Simulation summary

## CdCuInMgSe4 [No. 8]
HSE06 results
remark: doubtful
orientationally averaged effective hole mass (harmonic average): 0.448 m₀

## CdTe6Zn5 [No. 115]
PET-OMat-S (machine-learned potential) results
V/N: 30.6 Å³/atom

## Au2Ga2MgY [No. 164]
HSE06 results
D(E) averaged from about 0.2 eV below to about 0.2 eV above EF: 0.389 states/eV per atom

## ZnWN2 [P63/mmc]
r2SCAN results
electron band mass: 0.46 m₀

## Mo4Ti3 [No. 160]
MACE-MPA-0 (machine-learned potential) results
remark: without LO-TO splitting
highest Γ-point phonon frequency: 256 cm⁻¹

## MoAs2 [C2/m]
r2SCAN results
smallest first-neighbour distance of molybdenum: 2.579 Å
d_max from Mo to its first coordination shell: 3.327 Å

## HIIn [No. 71]
r2SCAN results
remark: doubtful: it relaxed to a cell whose proportions differ from the given one's by over 8%
minimum optical phonon frequency ω_min at the Γ point (imaginary modes negative): 26.25 cm⁻¹
ε∞ (isotropic average): 4.931
long-wavelength index of refraction (isotropic average): 2.221

## Cu4MnSe4 [No. 121], at 16 GPa
PBEsol results
calculated Eg: 0.00 eV